Task: estimate the RPBE on r²SCAN+rVV10 geometries result for a short-circuited TiN(111)/Hf0.5Zr0.5O2(001)/TiN(111) capacitor with a polar Pca2_1 film and Ti-terminated electrodes (8 cation planes thick, ordered alloy, rock-salt TiN strained to fit the film, abrupt single-domain model, polarization counted from cubic fluorite, polarized from bottom to top, with one added O atom in the top electrode, one per 79 Å², neutral cell) (remark: not checked against measurements; an electrode reconstructed; the defect may be spread over several sites; the film became distorted at an interface).
Answer: formation energy of the added O, relative to O2 at 0 K, uncorrected -4.09 eV